Calculated properties

Crystal	Space group	Case	Method	Remark	Result
adsorbed SiH3(NiPr2) on CH3-terminated amorphous SiO2, with 4.1 CH3 per nm² bonded to surface Si	-	0.69 intact molecules per nm²	RPBE-D3//r²SCAN+rVV10	not checked against measurements; one small patch, and a learned potential made the glass	energy of adsorption, negative when adsorption is favorable -0.60 eV
InGaZnO4 in the amorphous phase	-	O atom (bonded to 1 In, 1 Ga and 1 Zn; 2.50 Å from the defect) at an O vacancy holding two H (charge 0; as two H on metals; the missing O was bonded to 2 In, 1 Ga and 1 Zn; nearest metals In at 2.1 Å, Zn at 2.2 Å, Ga at 2.3 Å, In at 2.6 Å and Zn at 3.0 Å)	r2SCAN	not checked against measurements; a learned potential made the glass; with the core hole its sign may differ	initial-state O 1s core-level binding energy shift relative to the O average in the defect-free film -0.63 eV; defect-induced initial-state shift in the O 1s binding energy of the same atom -0.02 eV
bare TiN(100)	-	pentakis(dimethylamido)tantalum adsorbed, 1.16 nm² cell, gas at 10 Pa	transition-state theory on rev-vdW-DF2//r²SCAN+rVV10	not checked against measurements; crowded by its periodic images	log₁₀ of the equilibrium fractional surface coverage of the undissociated molecule at 250 °C, reactions excluded -6.8
clean (001) surface of GaAs in the c(4×4)β structure	-	reaction Al(CH3)3(g) → Al(CH3)2* + CH3* (dissociative adsorption) at the two atoms of one dimer (bare As and bare As), middle dimer of the dimer group, 1.28 nm² slab cell	r²SCAN+rVV10	not checked against measurements	precursor-state adsorption energy before reaction (negative = bound) -0.64 eV; product energy referenced to the separated reactants -1.13 eV
bare RuAl(110)	-	surface Ru atom (bonded to H, 6 Al and 4 Ru; level with the adsorbate-free surface's top heavy atom; one of 2 alike) beside reacted Pt(MeCp)Me3 (split into C8H12Pt (on Al and Ru), CH3 (on Al and Ru) and H (on Ru)), coverage 1.00 per nm²	PBEsol ΔSCF on r²SCAN+rVV10 geometries	its lab check passed, but had no case like this; other products may be lower	Ru 3d5/2 relative binding energy (substrate line set to zero) -0.12 eV
clean Mo(110) surface	-	surface Mo atom (bonded to 10 Mo, and to N of the adsorbate; 0.1 Å above the adsorbate-free surface's top heavy atom) beside intact adsorbed NMe3, θ = 0.89 nm⁻²	r²SCAN ΔSCF on r²SCAN+rVV10 geometries	its lab check passed, but had no case like this	binding energy of the Mo 3d5/2 photoemission line (zero at the Fermi level, calibrated using one measured line) 227.82 eV; Mo 3d5/2 relative binding energy (substrate line set to zero) -0.07 eV; initial-state component of the Mo 3d5/2 binding energy shift with respect to the substrate line 0.08 eV; Mo 3d5/2 core-level shift from the substrate line (final-state part only) -0.15 eV
Si	-	niobium interstitial defect (Nb_i), total spin moment of 2 μB in the +1 charge state and 1 μB in the 0 charge state	DD-r²SCAN	such barriers missed their lab check, and real ones can be far lower	Marcus barrier for conduction-band electron capture by the +1 charge state 0.86 eV; Marcus barrier for hole capture in charge state 0 0.74 eV
GaN	P63mc	Mn on Ga's site at the threading mixed (a+c) dislocation, Burgers vector 1/3⟨11-23⟩, line along [0001], glide plane (1-100), lowest core structure found, one defect per 10.4 Å of line	dielectric-dependent r²SCAN hybrid on r²SCAN geometries	the same calculation in r2SCAN missed its lab check in Si; may not be converged with the cell's size	defect–dislocation binding energy for q = 0, positive for attraction 1.72 eV
Si0.5Ge0.5(100)-(2×1), with one H on each dimer atom	-	etch step (*Ge)2(*SiH)GeH + HCl(g) → (*Ge)2GeHCl + *SiH2 (HCl breaking the Ge-Si dimer bond), 1.22 nm² cell	transition-state theory on rev-vdW-DF2//r²SCAN+rVV10	r2SCAN+rVV10 missed its lab check on barriers; one random arrangement of the alloy	log10 of the reaction rate per free site (s⁻¹) from the gas at 1 Torr and 25 °C -14.0; log10 of the reaction rate per free site (s⁻¹) from the gas at 1 Torr and 250 °C -6.7; log10 of the reaction rate per free site (s⁻¹) from the gas at 1 Torr and 600 °C -2.6; log10 of the rate constant (s⁻¹) from the adsorbed state at 25 °C -7.7
gas-phase ion-pair formation e⁻ + WO2(NMe2) → WO(NMe2)⁺ + O⁻ + e⁻	-	-	B2GP-PLYP-D3(BJ)//ωB97X-D3(BJ)	not checked against measurements; a ground state's spin is unsure	thermochemical reaction threshold ΔE(0 K) 13.32 eV
reaction Rh(acac)(CO)2* → Rh(acac)(CO)* + CO* on Rh(111) precovered with 10.2 H per nm²	-	1.57 nm² cell, acac: acetylacetonate	r²SCAN+rVV10//rev-vdW-DF2	the same calculation in rev-vdW-DF2 missed its lab check on clean surfaces' barriers; the slab's lower magnetic state isn't used	barrier height from the adsorbed reactant to the transition state 0.28 eV; transition-state energy relative to the gas-phase reactant -3.24 eV; E_TS(covered) − E_TS(clean), both relative to the gas phase 0.47 eV
4H-SiC	P63mc	platinum interstitial defect (Pt_i), total spin moment of 0 μB in the +2 charge state and 1 μB in the +1 charge state	r2SCAN	this method missed its lab check	transition level ε(+/2+) measured from the VBM 0.31 eV; transition level ε(+/2+) measured down from the CBM 2.29 eV
amorphous 3:1:2 indium-gallium-zinc oxide	-	O atom (bonded to 2 Ga and 1 Zn at 1.88 to 2.07 Å), quenched, defect-free, sample ID 4	r2SCAN	such values missed their lab check; a learned potential made the glass	C_Q (e²qQ/h) of ¹⁷O 4.10 MHz; asymmetry η_Q of the quadrupole coupling tensor 0.63
alpha-Al2O3	R-3c	B on O's site, with the pure elements as reservoirs	HSE06	not checked against measurements	formation energy for E_F in the middle of the band gap 10.56 eV; favoured charge state with the Fermi energy at the middle of the band gap 2 e; formation energy at the VBM for charge state +3 -1.08 eV; formation energy at the VBM for charge state +2 2.45 eV; formation energy at the VBM for charge state +1 6.72 eV; formation energy at the VBM for charge state 0 11.51 eV
pseudomorphic tantalum on platinum (100)	-	1 atomic layer	r²SCAN+rVV10	-	work function 5.07 eV; shortest interfacial bond length to substrate Pt 2.76 Å; Bader charge per atom in the first layer 0.64 e; magnitude of the Hirshfeld spin moment per top-layer atom 0.00 μB; surface-layer d-band centre with respect to the Fermi level 0.71 eV
ZrBr3⁺ + Cl + 2e⁻ channel in electron ionization of gaseous ZrClBr3	-	-	CCSD(T)//ωB97X-D3(BJ)	not checked against measurements	thermochemical reaction threshold ΔE(0 K) 12.57 eV
wurtzite Al0.67Sc0.33N doped with 4.17% Y on the cation sites	-	0 GPa, Al30Sc16Y2N48 quasirandom supercell, single configuration	HSE06 on r²SCAN+rVV10 geometries	this method missed its lab check	computed band-gap energy (counting any defect levels) 4.49 eV
oxygen vacancy near the a-Al2O3/a-SiO2 interface	-	4.5 Å from interface 2 in a-SiO2, coordinated by 2 Si, E_F at the a-Al2O3 VBM, chemical potential referenced to O2 molecules	r2SCAN	one site in one model; not checked against measurements	defect formation energy E_f for q = +1 3.54 eV; defect formation energy E_f for q = 0 5.75 eV
H_i in a-Ga2O3	-	-	r2SCAN	a learned potential made the glass; not checked against measurements; some of its traps are shallow in r2SCAN, and may ionise in a larger cell	standard deviation over sites of the energy difference ΔE (hydroxyl adjacent to two trapped electrons minus hydride) at charge -1 0.45 eV
the gas-phase dissociative electron attachment e⁻ + IrCl(CO)2 → Ir(CO)2⁻ + Cl	-	-	ωB97M-V//ωB97X-D3(BJ)	not checked against measurements; unsure, as CCSD(T) disagrees	thermochemical reaction threshold ΔE(0 K) 2.16 eV
gaseous MeC≡CMe	-	name: 2-butyne	B2GP-PLYP-D3(BJ)//ωB97X-D3(BJ)	-	VIE 9.67 eV; adiabatic ionization energy (AIE) 9.36 eV
baddeleyite (ZrO2)	-	migration of the Cl_O–v_O pair, path: the lowest for long-range travel within one plane, charge +3	r2SCAN	a rival form or path lies close; it may have changed its form; not checked against measurements	migration energy at -2% biaxial strain in the (001) plane 2.052 eV
CHC(ads) → C2(ads) + H(ads) on Ru(0001) at an O precoverage of 3.9 nm⁻²	-	cell cross-section 1.02 nm^2	rev-vdW-DF2	this method missed its lab check on clean surfaces' barriers; the layer rearranges into a higher form than its reference, and a lower one may exist	barrier height from the adsorbed reactant to the transition state 1.43 eV; E_TS − E(separately adsorbed products) 0.68 eV; E_TS(covered) − E_TS(clean), both relative to the gas phase 0.77 eV
first transition state in the aqueous oxidation of the Si-As bond of Si(OH)3-AsH2 (a cluster model of arsenic-doped silicon) by peracetic acid	-	3 further explicit waters, etchant at 1 mol/L, multistep oxidation; at this point: As-O forms and O-O breaks	B3LYP-D4/C-PCM	-	Si(central)–As(leaving) bond length 2.376 Å; imaginary frequency magnitude 502 cm⁻¹